Formula; Space group; System; Method; Result
tetragonal CuIr2Zn; P4mm; -1.5% uniaxial strain along [100]; GGA-PBEsol; lowest Γ-point phonon frequency excluding acoustic modes (imaginary reported as negative) 107.2 cm-1
rhombohedral LaLuPS; R3m; -; PET-OMAD-S (machine-learned potential); lowest Γ-point phonon frequency excluding acoustic modes (imaginary reported as negative) 93.13 cm-1
monoclinic GaIn3Se2Y4; Pm; +0.8% uniaxial strain along [010]; GGA-PBEsol; lowest Γ-point phonon frequency excluding acoustic modes (imaginary reported as negative) 50.76 cm-1
RbCaSbI6; P312; -0.75% biaxial strain in the (0001) plane; HSE; lowest Γ-point phonon frequency excluding acoustic modes (imaginary reported as negative) 18.37 cm-1
CdAl4As4S; R3m; +1% biaxial strain in the (10-10) plane, other dimensions held; r²SCAN; lowest Γ-point phonon frequency excluding acoustic modes (imaginary reported as negative) 42.88 cm-1
tetragonal Ag2BaCl8; I422; -; GGA-PBEsol; lowest Γ-point phonon frequency excluding acoustic modes (imaginary reported as negative) 31.56 cm-1
chalcopyrite CuAlS2; I-42d; at 4 GPa; GGA-PBEsol; "lowest Γ-point phonon frequency excluding acoustic modes (imaginary reported as negative) 72.58 cm-1; lattice thermal conductivity at 300 K, averaged over x, y and z 8.600 W/(m K); κ_lat ⊥ c at 300 K 8.554 W/(m K); c-axis component of the lattice thermal conductivity tensor at 300 K 8.691 W/(m K); average κL at 300 K (isotopically pure) 8.647 W/(m K)"
Cs2Ga2BrCl5; P1; -; GGA-PBEsol; "lowest Γ-point phonon frequency excluding acoustic modes (imaginary reported as negative) 32.07 cm-1; average electronic part of the relative permittivity 2.824; directionally averaged long-wavelength refractive index 1.681"
monoclinic F3IZn2; Cm; -; rVV10; lowest Γ-point phonon frequency excluding acoustic modes (imaginary reported as negative) -27.79 cm-1
Cs2LiLuCl6; Fm-3m; -; GGA-PBEsol; lowest Γ-point phonon frequency excluding acoustic modes (imaginary reported as negative) 48.20 cm-1
SrPtO3; Imma; -; HSE; lowest Γ-point phonon frequency excluding acoustic modes (imaginary reported as negative) 103.2 cm-1
L12 Pd3Sn; Pm-3m; +3% biaxial strain in the (110) plane; r²SCAN; lowest Γ-point phonon frequency excluding acoustic modes (imaginary reported as negative) 82.17 cm-1